Computed values

TiVO4 (Pc), +3.38% shear strain between [001] and [010]
functional: DFT-PBEsol
net magnetic moment: 0.2 μB/atom

rhombohedral Zn3InCrO6 (#160)
functional: PBE+U
net magnetic moment: 0.3 μB/atom

monoclinic OsFe3B4 (#6), (001) in-plane biaxial strain of +2%
functional: DFT-r2SCAN
net magnetic moment: 0.8 μB/atom

rock-salt NdSe (Fm-3m)
functional: DFT-HSE06
net magnetic moment: 1.6 μB/atom

rhombohedral Sr2LaRuO6 (#148)
functional: DFT (LDA)
net magnetic moment: 0.3 μB/atom

monoclinic SrFeInF7 (#15)
functional: PBE+U
net magnetic moment: 0.4 μB/atom

hexagonal La2Ni9Si6 (#191)
functional: DFT-PBE
net magnetic moment: 0.0 μB/atom

BaSrMn2O6 (P-6m2), spins alternating (0001) planes
functional: DFT-r2SCAN
net magnetic moment: 0.0 μB/atom